Calculated properties

| crystal | system | functional | remark | initial-state adsorption energy E_ads (negative values indicate binding) [eV] | reaction energy from the separated reactants to the separated products [eV] | reaction energy with products still adsorbed, relative to the separated reactants [eV] | desorption energy (E_des) of the gas-phase product [eV] |
|---|---|---|---|---|---|---|---|
| amorphous SiO2 film surface carrying 4.1 fluorine atoms per nm² | ligand transfer F* + GeCl4 → Cl* + GeFCl3, which hands Cl to a top Si atom (originally bonded to 3 O and 1 F), A = 1.45 nm² per surface cell | ωB97M-V//r2SCAN+rVV10 | not checked against measurements; one patch of a glass that a learned potential made; the surface is metastable, as it has a lower form | -0.59 | 0.64 | 0.44 | 0.20 |